Compound, Symmetry, Case, Theory, Remark, Result
BaCaCuN, Cmcm, -, r²SCAN, -, cell volume per atom 23.4 A^3/atom
ZrSi2C3, Pmm2, "point defect Zr_i⁰, 24-atom cell, from the pure elements", r²SCAN, -, E_form 2.32 eV
ScGeTe3, P21/m, "2D sheet, 2 layers", rVV10, -, cleavage energy E_cl 0.43 J m⁻²
ScRu2Ga2, P4/mbm, "(1 0 0) slab, 14.1 Å film", HSE, doubtful: it includes the strain energy of another functional's geometry, surface energy σ 2.07 J m⁻²
La2Pt3Sn, P63/mmc, "point defect In_Sn, 1 in 6", r2SCAN+SOC, -, N(E) within ~0.4 eV of E_F 0.672 states/eV per atom
Ti2Co7, Fmmm, "(0 0 1) slab, 11.6 Å film", GGA-PBEsol, -, magnetic moment 0.86 μ_B/atom
ScRhPt2, P4/mmm, "W substituting for Sc, 1 in 8", r²SCAN, -, cell parameter a 3.914 angstrom; c 3.995 angstrom; average distance from the dopant site to its 12 nearest neighbors 2.736 angstrom; volume change per atom -0.616 %
Sc2Rh4ZnSn, R-3m, "(10-10) slab, 5.1 Å film", optPBE-vdW, -, N(E) within ~0.2 eV of E_F 0.560 states/eV per atom